First-principles data

nickel adatom on magnesium (0001) by r2SCAN+rVV10 => distance to the nearest Mg atom (at the easiest hop's saddle) 2.42 Å, height above the clean surface's outermost atom (at the easiest hop's saddle) 1.48 Å, magnitude of its Hirshfeld spin moment (at the easiest hop's saddle) 0.00 μB